DFT results

- orthorhombic Ti3Nb2N5 (space group Immm), (001) plane strained biaxially by +2%: DFT-r2SCAN electronic DOS in a window of about ±0.2 eV centered on the Fermi energy 0.468 states/eV per atom, average in-plane stress (σxx + σyy)/2 (tensile > 0) 10.03 GPa
- hexagonal Pt2Ge (space group P6_3/mmc), external pressure of 15 GPa: r2SCAN+rVV10 electronic DOS in a window of about ±0.2 eV centered on the Fermi energy 0.531 states/eV per atom